* 4H-Ag in P63/mmc, Sb substituting for Ag (site 1 of 2), 1 in 36: HSE06 D(E) averaged from about 0.4 eV below to about 0.4 eV above E_F 0.250 states/eV per atom
* hexagonal Hf2NiAsP (10-10) surface in #194, 6.5-Å-thick slab: HSE06 (remark: doubtful: it includes the strain energy of another functional's geometry) surface energy 2.0 J m⁻²
* trigonal Co3Pd2 in #156, Ag_Pd (site 2 of 4), doped with 25% silver: PBEsol+SOC D(E) averaged from about 0.4 eV below to about 0.4 eV above E_F 1.012 states/eV per atom, total spin magnetic moment of the cell 11.28 Bohr magnetons, maximum site-projected spin moment 1.935 Bohr magnetons, magnitude of the largest atomic orbital magnetic moment 0.105 Bohr magnetons
* Pd2Au3In8 in Cmmm, (010) surface, 13.0 Å film: LDA (remark: doubtful) D(E) averaged from about 0.2 eV below to about 0.2 eV above E_F 0.393 states/eV per atom
* orthorhombic Ca3SiO in #74: SevenNet-l3i5 (machine-learned potential) E_form -1.5 eV atom⁻¹
* cubic Ta2NbRu (110) surface in #225, 13.5-Å-thick slab: HSE06 (remark: doubtful: it includes the strain energy of another functional's geometry) surface energy 2.7 J m⁻²
* monoclinic In5GaN4Sb2 in #8: optB88-vdW (remark: doubtful: it includes the strain energy of another functional's geometry) E_form 0.1 eV atom⁻¹
* monoclinic Fe8Co2Si (100) surface in #12, 13.7-Å-thick slab: PBEsol total magnetic moment per atom 2.0 Bohr magnetons per atom
* cubic BaSrSnTiO6 in #216: rigid-ion Morse (force field) (remark: doubtful: the cell and its end members may not have kept one structure) ΔE_mix vs. Fm-3m Ba2SnTiO6 and Fm-3m Sr2SnTiO6 4.221 meV per atom
* monoclinic SnGeO4 (001) surface in #12, 22.3-Å-thick slab: PBEsol surface energy 0.6 J m⁻²
* orthorhombic Zr6Ru5Pd (001) surface in #71, 6.9-Å-thick slab: HSE06 D(E) averaged from about 0.2 eV below to about 0.2 eV above E_F 0.542 states/eV per atom
* tetragonal Y2TeSe (110) surface in #99, 8.7-Å-thick slab: vdW-DF3-opt1 (remark: doubtful: it includes the strain energy of another functional's geometry) surface energy 0.6 J m⁻²
* rhombohedral Sn2PtSe6 in #148, ultrathin sheet, 2L: r2SCAN+rVV10 valence band maximum below the vacuum level 6.3 eV
* tetragonal YFeC in #131: r2SCAN D(E) averaged from about 0.4 eV below to about 0.4 eV above E_F 0.638 states/eV per atom, DOS spin polarization near E_F -44.40 %, maximum site-projected spin moment 1.906 Bohr magnetons
* tetragonal Rb2K2Mg4Bi3Sb in #107: r2SCAN D_calc 4.401 g cm⁻³, mean NN distance 3.208 angstrom, a-axis lattice constant 6.947 angstrom, c-axis lattice parameter 17.12 angstrom, average distance d_avg from Bi to the 4 nearest atoms 2.990 angstrom, average distance d_avg from Sb to the 4 nearest atoms 2.942 angstrom
* trigonal Pd2Ge in #157, In_Pd (11-fold site), substituted fraction x = 1/18: PBEsol substitution energy E_sub 0.9 eV
* trigonal Zr3NbAl2C2 (11-20) surface in #156, 8.1-Å-thick slab: PET-OMAD-S (machine-learned potential) surface energy 2.2 J m⁻²
* tetragonal Pt4Au in #87: PBEsol volume 15 Å³ per atom
* La3Al4Ge2 in C2/m, Zn substituting for Ge, 1 in 6: PBEsol D(E) averaged from about 0.4 eV below to about 0.4 eV above E_F 0.495 states/eV per atom
* rhombohedral LaOH (11-20) surface in #166, 8.0-Å-thick slab: HSE06 calculated E_g 3.7 eV
* orthorhombic BaPtZn3 in #36: PBEsol volume 21 Å³ per atom
* Sc2Co2Zn, thin (100)-oriented layer, thickness t ≈ 10 Å (ordered-cell indices), Mn substitution at the outermost Co sites: HSE06 (remark: doubtful) work function φ 4.0 eV
* C15 Laves phase TaV2: MS-PBEl D(E) averaged from about 0.4 eV below to about 0.4 eV above E_F 1.325 states/eV per atom
* Nb5Al3, thin (101)-oriented layer, thickness t ≈ 11 Å: LDA work function φ 4.2 eV
* triclinic In8P5Sb3 in #1, Se_Sb (site 1 of 3), substituted fraction x = 1/6: r2SCAN+SOC (remark: doubtful: it includes the strain energy of another functional's geometry) substitution energy E_sub -0.4 eV
* Sn4S7Te in Pm, neutral Sn vacancy (site 4 of 4), 24-atom cell: r2SCAN+D3(BJ) D(E) averaged from about 0.4 eV below to about 0.4 eV above E_F 0.049 states/eV per atom
* GaAl7P8 in P3m1, neutral Al-on-P antisite (site 3 of 8), 48-atom cell: r2SCAN (remark: doubtful) calculated electronic gap between occupied and empty levels 0.170 eV
* trigonal La6IrTe2 in #157, Cl_Te, substituted fraction x = 1/6: r2SCAN substitution energy E_sub 0.5 eV
* tetragonal TaCo4Al5 (101) surface in #123, 11.1-Å-thick slab: r2SCAN work function φ 4.0 eV
* monoclinic Y2Sc2AlN5 (100) surface in #12, 18.8-Å-thick slab: LDA valence band maximum below the vacuum level 3.1 eV
* tetragonal Ba2Au4AlGe3 in #115, neutral Ge_Au (site 3 of 3), 30-atom supercell: HSE06 D(E) averaged from about 0.4 eV below to about 0.4 eV above E_F 0.359 states/eV per atom
* TiAu2Cu in P4/mmm: HSE06 D(E) averaged from about 0.2 eV below to about 0.2 eV above E_F 0.366 states/eV per atom, DOS spin polarization near E_F 6.84 %, maximum site-projected spin moment 0.815 Bohr magnetons